First-principles data

crystal & symmetry & method & lowest photon energy with direct absorption coefficient α$_{dir}$ ≥ 1 μm⁻¹ [eV] & calculated offset of the absorption onset above the band gap [eV] & lowest photon energy with direct absorption coefficient α$_{dir}$ ≥ 10 μm⁻¹ [eV] & 589 nm absorption coefficient due to k-conserving transitions [per μm] & limiting efficiency of a 0.5-micrometre-thick solar cell based on the direct absorption spectrum [%] \\
\hline
triclinic C$_{22}$H$_{28}$I$_2$N$_4$O$_2$PtS$_2$ & P$\bar{1}$, #2 & r²SCAN+rVV10 shifted to the HSE06 gap & 3.32 & 0.06 & 3.54 & 0.00 & 2.1 \\
CdUO4 & Cmmm & r²SCAN shifted to the HSE06 gap+SOC & 3.69 & 0.12 & 4.10 & 0.00 & 0.6 \\
monoclinic CsCrP$_2$S$_7$ & C2, #5 & r²SCAN shifted to the HSE06 gap & 3.16 & 0.06 & 3.78 & 0.00 & 2.9 \\
triclinic Y$_4$Zr$_3$O$_{12}$ & P$\bar{1}$, #2 & r²SCAN shifted to the HSE06 gap & 6.01 & 0.18 & 6.34 & 0.00 & 0.0 \\